DFT results

Zr3C2(0001) in R-3m by the study of adsorption in HSE06+D4 (starting from r2SCAN's structures) → H* adsorption energy ΔE_ads (hybrid DFT, HSE06+D4) -1.42 eV, Cl* adsorption energy ΔE_ads (hybrid DFT, HSE06+D4) -3.21 eV, difference in adsorption energies ΔE_ads(H) − ΔE_ads(Cl) from D4-corrected HSE06 1.79 eV